## zinc-blende GaAs [F-43m], O on As's site next to O on As's site, charge +2, C2v symmetry
r²SCAN results
mean O–Ga distance over 3 neighbors of the other O of the defect pair in a 64-site cell with one k-point: 2.011 Å
mean O–Ga distance (one O of the defect pair to 3 Ga neighbours, 64-site cell, 1 k-point): 2.011 Å
net integrated spin magnetization: 0 μ_B